Calculated properties

HSE06 predicts that Pd8As2P(100) (C2/m, No. 12) (13.5 Å thin film) has an E_vac − E_F of 4.74 eV.

AM05 gives Hf3PtCu2Zn3 (P-62m, No. 189) a density of electronic states g(E) within roughly 0.4 eV on either side of the Fermi level of 0.725 states/eV per atom.

SevenNet-l3i5 (machine-learned potential) gives η-AuSn4(001) (Ccce, No. 68) (9.8 Å thin film) an E_surf of 0.29 J m-2.

r2SCAN+D3(BJ) gives a vanadium-for-Ti substitution in Sr2TiO3F2 (P4/nmm, No. 129) (x_V = 12.5%) a total spin moment per cell of 1 μ_B and a highest spin moment of any atom of 0.737 μ_B.

PBEsol gives MnNiCu2(100) (I4/mmm, No. 139) (3.5 Å thin film) a mean distance to the closest neighbouring atom of 2.413 Å, a slab thickness between the outermost nuclei of 2.142 Å and a minimum distance between any two atoms of 2.386 Å.

r²SCAN predicts that Na4TlI5(100) (Immm, No. 71) (9.1 Å thin film) has an E_surf of 0.21 J m-2.

PBEsol gives TaMo2B2 (P4/mbm, No. 127) a density of electronic states g(E) within roughly 0.2 eV on either side of the Fermi level of 0.476 states/eV per atom.

HSE06 predicts that a (11-20)-oriented slab of LaCrAs2 (≈8-Å-thick layer with the outermost La substituted by Y, indices in the ordered crystal's lattice basis) has a density of electronic states g(E) within roughly 0.2 eV on either side of the Fermi level of 0.143 states/eV per atom, a spin polarization around the Fermi energy of 22.90 % and a highest spin moment of any atom of 3.710 μ_B.

r2SCAN+D3(BJ) predicts that a neutral S monovacancy (site 4 of 4) in VMo2TaS8 (P-6m2, No. 187) (calculated in a cell of 36 atoms) has a highest spin moment of any atom of 1.688 μ_B.

r²SCAN gives Pt3TeSSe4 (P3m1, No. 156) a density of electronic states g(E) within roughly 0.4 eV on either side of the Fermi level of 0.227 states/eV per atom.

PET-OMat-S (machine-learned potential) gives TiNiSi2 (P4/nmm, No. 129) an isotropic shear modulus μ (Hill approximation) of 93.55 GPa, a VRH Young's modulus of 228.4 GPa, an elastic constant C11 of 241.4 GPa, an elastic constant C12 of 116.1 GPa, an elastic constant C13 of 79.17 GPa and an elastic constant C33 of 205.5 GPa.

PBEsol predicts that a neutral O vacancy (site 2 of 4) in CaNbSi2O7 (C2) (33-atom cell, from the pure elements) has a formation energy of 5.16 eV.

PBEsol gives an As-for-Sn substitution (next to 2 Si and 2 Sn) in Sn2GeSi11 (P1, No. 1) (site fraction 1/4) a density of electronic states g(E) within roughly 0.4 eV on either side of the Fermi level of 0.184 states/eV per atom.

r2SCAN+SOC predicts that a neutral Au vacancy (site 5 of 7) in Au12CuIn3 (Amm2) (32-atom cell) has a density of electronic states g(E) within roughly 0.4 eV on either side of the Fermi level of 0.320 states/eV per atom.

HSE06 predicts that a neutral Ga-on-Co antisite in Y2Co2Ga (P4/mbm) (30-atom cell) has a density of electronic states g(E) within roughly 0.4 eV on either side of the Fermi level of 0.489 states/eV per atom, a spin polarization around the Fermi energy of -12.39 %, a total spin moment per cell of 10.79 μ_B and a highest spin moment of any atom of 1.731 μ_B.

r2SCAN+SOC predicts that Sn4BiTe5(110) (I4/m, No. 87) (14.1 Å thin film) (remark: doubtful: it includes the strain energy of another functional's geometry) has an E_surf of 0.25 J m-2.